Compound, Symmetry, System, Method, Remark, Formation energy with Fermi level at valence band top (charge 0) [eV], Formation energy with Fermi level at valence band top (charge -1) [eV]
Ge2SeS, #11, "N-on-Se substitution, in the growth that favours it most", r2SCAN+rVV10 with HSE06 band edges, -, 2.35, 2.38
Mg2SnGeN4, Pmn21, "Al on Ge's site, in equilibrium with the phases into which the crystal would decompose", r2SCAN with HSE06 band edges, further charges may be stable, 1.43, 2.34